Calculated properties

compound & case & functional & remark & result \\
\hline
zinc blende Si₀.₅Ge₀.₅ & C_Si–Hᵢ center, an ordered alloy, charge 0, spin 1/2, about C3v symmetry, nucleus: Ge with 4 Si at 2.39 to 2.40 Å, 3.65 Å from the atom with the most spin, mean of 3 alike & PBEsol on HSE06 geometries & the isotropic part lacks core polarization & isotropic component of the germanium-73 hyperfine tensor -14.9 MHz; anisotropic ⁷³Ge hyperfine coupling constant b (A∥ = a + 2b) -1.45 MHz \\
Ge-Si bond oxidation in SiGe (modeled as a GeH(SiH₃)(OH)-SiH₃ cluster) by peracetic acid (PAA) in aqueous solution & 3 further explicit waters, etchant at 1 mol/L, multistep oxidation & ωB97M-V/C-PCM//B3LYP-D4 & this method missed its lab check; ωB97M-V's barriers for Ge and SiGe are far above those from measured etch rates & largest free energy barrier at 25 °C measured from the reactants or any preceding minimum 90.3 kJ mol⁻¹; log₁₀(k_TST/s⁻¹) per bond (25 °C, [etchant] = 1 M) -3.0 \\
a-CaMgSi₂O₆ & reaction Mg-O + H2O → Mg-OH + H-O of one molecule with one Mg-O bond, at one 2.01 Å bond picked as typical, with the attacked Mg bonded to 6 O, and the leaving O to 1 Si, 2 Mg and 1 Ca at angles of 100°, 110° and 126° to the bond & rev-vdW-DF2 on r²SCAN+rVV10 geometries & barely checked against measurements; a learned potential made the glass; other bonds change too; probably about 0.2 eV too low, to judge by coupled cluster on molecules; the search is unsure in glasses with a metal; includes the molecule's move from another atom, where it may react more easily; the attacked bond doesn't fully break & E_act with respect to the molecule's most favorable state next to the bond 1.13 eV \\
gas-phase dissociative ionization e⁻ + InMe3(PMe3) → InMe2(PMe3)⁺ + CH3 + 2 e⁻ & - & r²SCAN-D4//ωB97X-D3(BJ) & not checked against measurements & thermodynamic threshold energy at 0 K 7.34 eV \\